First-principles data

## one B atom on free-standing pristine monolayer h-BN, where it lands
r2SCAN+rVV10 results
distance from the midplane of the sheet: 1.65 Å
partial charge on B (Bader): 0.33 e
magnetic moment in the PAW sphere of B: 0.31 μB
nearest-neighbor distance from guest B to sheet N: 1.60 Å
shortest distance from the guest B to the sheet's B: 1.79 Å
maximum atomic displacement in the sheet: 0.54 Å

## one Ti atom on free-standing monolayer 1H-MoS2 with a 21.8° tilt boundary of pentagons and heptagons, with S-S bonds, where it lands
r2SCAN+rVV10 results
remark: this method missed its lab check
distance from the sheet's mid-plane: 0.00 Å

## single Pb atom on freestanding 1H-WSe₂ monolayer with an Se divacancy formed by removing the top and bottom Se atoms of one column, at the top of the penetration barrier
r2SCAN+rVV10 results
distance from the sheet's mid-plane: 1.36 Å
atoms-in-molecules (AIM) charge on Pb: 0.16 e
μ_Pb (Hirshfeld): 0.00 μB
total magnetisation: 0 μB
minimum Pb–W distance: 2.78 Å
structural deformation energy of the sheet: 4.13 eV

## Mo on free-standing 1L h-BN with a single-ring hexavacancy, adsorbed state, relaxed
r2SCAN+rVV10 results
remark: this method missed its lab check
distance from the sheet's mid-plane: 0.01 Å

## one Hf atom on free-standing monolayer 1T-ZrS2 with two S vacancies, one in each face and as close as they can be, where it lands
r2SCAN+rVV10 results
remark: this method missed its lab check
distance from the sheet's mid-plane: 2.23 Å

## one zinc atom on an unsupported 1T-TiS₂ monolayer with two sulfur vacancies, one on each side, at the closest possible distance, at the top of the penetration barrier
r2SCAN+rVV10 results
distance from the sheet's mid-plane: 0.24 Å
atoms-in-molecules (AIM) charge on Zn: 0.14 e
μ_Zn (Hirshfeld): 0.01 μB
total magnetisation: 3.95 μB
minimum Zn–S distance: 2.44 Å
minimum Zn–Ti distance: 2.48 Å

## single Sn adatom on freestanding single-layer h-BN with an B-centred tetravacancy (central B and its three neighbours removed), at the top of the penetration barrier
r2SCAN+rVV10 results
distance from the sheet's mid-plane: 0.18 Å
atoms-in-molecules (AIM) charge on Sn: 0.12 e
μ_Sn (Hirshfeld): 0.00 μB
total magnetisation: 0 μB
minimum Sn–B distance: 2.25 Å
structural deformation energy of the sheet: 5.72 eV

## one He atom on free-standing monolayer h-BN with a triangular nine-atom hole (six B and three N) whose 9 rim atoms each carry one H, permeation TS
r2SCAN+rVV10 results
distance from the midplane of the sheet: 0.00 Å
lateral distance from the defect center: 0.41 Å
partial charge on He (Bader): -0.01 e
nearest-neighbor distance from guest He to sheet H: 2.33 Å
nearest-neighbor distance from guest He to sheet N: 3.06 Å
aperture widening (avg. in-plane shift of nearest atoms away from guest): 0.02 Å

## Ag on free-standing 1L h-BN with a single-ring hexavacancy, adsorbed state, relaxed
r2SCAN+rVV10 results
remark: this method missed its lab check
distance from the sheet's mid-plane: 0.00 Å

## one Fe atom on free-standing graphene with a trivacancy, at its deepest site
r2SCAN+rVV10 results
distance from the sheet's mid-plane: 0.00 Å
atoms-in-molecules (AIM) charge on Fe: 1.19 e
μ_Fe (Hirshfeld): 2.95 μB
total magnetisation: 2 μB
minimum Fe–C distance: 1.93 Å

## single Au atom on free-standing ML 1H-MoS₂ with a pair of nearest-neighbour vacant S columns, adsorbed state, relaxed
r2SCAN+rVV10 results
remark: this method missed its lab check
distance from the sheet's mid-plane: 2.07 Å

## isolated Cu atom on suspended defect-free single-layer 2H-WSe₂, strained 6% biaxially in tension, at the top of the penetration barrier
r2SCAN+rVV10 results
distance from the sheet's mid-plane: 0.00 Å
atoms-in-molecules (AIM) charge on Cu: 0.12 e
μ_Cu (Hirshfeld): 0.10 μB
total magnetisation: 1 μB
minimum Cu–W distance: 2.37 Å
minimum Cu–Se distance: 2.54 Å